Computed values

Compound  Space group  Functional  Energy of mixing from SrHfO3 and SrZrO3 in the Imma structure [meV/atom]
Hf1 O6 Sr2 Zr1  C2/m, #12  PBE  -0.055